BiPS$_2$I$_2$ [#6] by r2SCAN+D3(BJ) => lowest optical phonon frequency at Γ (imaginary shown as negative) -246.1 1/cm
ordered Ga$_{0.2}$Al$_{0.8}$N [#71], pressurized to 6 GPa by r2SCAN (remark: without LO-TO splitting) => maximum zone-center phonon frequency (no LO-TO splitting) 821 1/cm